orthorhombic HgHoCsTe<sub>3</sub> (Cmcm) by r2SCAN+rVV10 -> formation energy -1.18 eV per atom
monoclinic C<sub>7</sub>H<sub>16</sub>B<sub>9</sub>N (Cc) by r2SCAN+rVV10 -> formation energy -0.07 eV per atom
orthorhombic AlLiNa<sub>2</sub>As<sub>2</sub> (Ibam) by DFT (r2SCAN) -> formation energy -0.76 eV per atom
triclinic C<sub>12</sub>H<sub>20</sub>N<sub>12</sub>Na<sub>2</sub>NiO<sub>18</sub> (P-1) by r2SCAN+rVV10 -> formation energy -0.87 eV per atom
orthorhombic CuSrTl<sub>2</sub>Br<sub>5</sub> (Cmc2<sub>1</sub>) by r2SCAN+rVV10 -> formation energy -1.29 eV per atom
rhombohedral Lu<sub>2</sub>CI<sub>2</sub> (R-3m) by r2SCAN+rVV10 -> formation energy -1.17 eV per atom
triclinic C<sub>21</sub>H<sub>34</sub>O<sub>4</sub>SSi (P1) by r2SCAN+rVV10 -> formation energy -0.24 eV per atom
monoclinic Rb<sub>2</sub>TeSe<sub>4</sub> (C2/m) by r2SCAN+rVV10 -> formation energy -0.75 eV per atom
monoclinic UBa<sub>2</sub>Cs<sub>2</sub>S<sub>6</sub> (C2/m) by r2SCAN+rVV10 -> formation energy -1.83 eV per atom
K₂ZnGeBr₆ (R3) by r2SCAN+rVV10 -> formation energy -1.23 eV per atom
tetragonal InPt<sub>5</sub>As (P4/mmm) by DFT (r2SCAN) -> formation energy -0.40 eV per atom
rhombohedral PtBr<sub>2</sub> (platinum(II) bromide) (R-3m) by r2SCAN+rVV10 -> formation energy -0.26 eV per atom; vs lab value: PtBr2 (phase not stated): formation enthalpy -82 kJ/mol, or -0.283 eV/atom (298 K)
orthorhombic Hf<sub>6</sub>CoN<sub>4</sub> (Cmcm) by DFT (r2SCAN) -> formation energy -1.50 eV per atom
orthorhombic PtCo<sub>5</sub>Sc<sub>6</sub> (Cmmm) by DFT (r2SCAN) -> formation energy -0.49 eV per atom
tetragonal Rb<sub>2</sub>CuO<sub>2</sub>Cl<sub>4</sub> (I4/mmm) by r2SCAN+rVV10 -> formation energy -1.31 eV per atom
tetragonal Al<sub>4</sub>RuCaSi<sub>2</sub> (P4/mmm) by DFT (r2SCAN) -> formation energy -0.45 eV per atom
orthorhombic Bi<sub>3</sub>Y<sub>2</sub>La (Immm) by r2SCAN+rVV10 -> formation energy -1.18 eV per atom
monoclinic YLiBr<sub>4</sub> (P2/m) by r2SCAN+rVV10 -> formation energy -1.98 eV per atom
rhombohedral Pt<sub>2</sub>IrSc<sub>4</sub> (R-3m) by DFT (r2SCAN) -> formation energy -1.16 eV per atom
monoclinic V<sub>2</sub>TlRb<sub>3</sub>Cl<sub>9</sub> (C2/m) by r2SCAN+U+rVV10 -> formation energy -1.77 eV per atom
orthorhombic IrCoGe (Pnma) by DFT (r2SCAN) -> formation energy -0.10 eV per atom
orthorhombic In<sub>4</sub>Pd<sub>2</sub>Ba (Pnma) by DFT (r2SCAN) -> formation energy -0.62 eV per atom
orthorhombic Au<sub>3</sub>Rb<sub>2</sub> (Immm) by DFT (r2SCAN) -> formation energy -0.34 eV per atom
orthorhombic Al<sub>5</sub>Au<sub>3</sub>La<sub>2</sub> (Ibam) by DFT (r2SCAN) -> formation energy -0.78 eV per atom
monoclinic Tm<sub>4</sub>N<sub>2</sub>S<sub>3</sub> (C2/m) by DFT (r2SCAN) -> formation energy -2.29 eV per atom
triclinic Ga<sub>3</sub>Ba<sub>3</sub>N<sub>5</sub> (P-1) by DFT (r2SCAN) -> formation energy -0.68 eV per atom
rhombohedral ScLaSe<sub>2</sub> (R3m) by DFT (r2SCAN) -> formation energy -1.99 eV per atom
PtCu7 (Fm-3m) by DFT (r2SCAN) -> formation energy -0.09 eV per atom
V2GaN (R-3m) by DFT (r2SCAN) -> formation energy -0.82 eV per atom
tetragonal MoRaO<sub>3</sub> (P4/mmm) by r2SCAN+U -> formation energy -2.52 eV per atom
hexagonal Sn<sub>2</sub>RhZr<sub>6</sub> (P-62m) by DFT (r2SCAN) -> formation energy -0.58 eV per atom
orthorhombic MoN<sub>2</sub>F<sub>5</sub> (Immm) by r2SCAN+U+rVV10 -> formation energy -1.91 eV per atom